Formula, Symmetry, Case, Functional, Remark, Result
trigonal ordered Sr0.5Ca0.5Si2, P-3m1, "(11-20)-oriented surface, 5.9 Å film", PBEsol, doubtful, mean density of states in a window of roughly ±0.2 eV centred on EF 0.423 states/eV per atom
tetragonal LuCo2Ge2, I4/mmm, -, r²SCAN, -, length of lattice vector a 3.878 Å; c 9.988 Å
tetragonal Sc2Rh4ZnGa, P4/mmm, "neutral Zn on the Rh site (ZnRh), 32-atom cell, from the pure elements", MS-B86bl, doubtful: it includes the strain energy of another functional's geometry, formation enthalpy 1.26 eV
cubic Sc2PdAg, Fm-3m, "(110)-oriented surface, 4.7 Å film", HSE06, -, theoretical E_gap 0.00 eV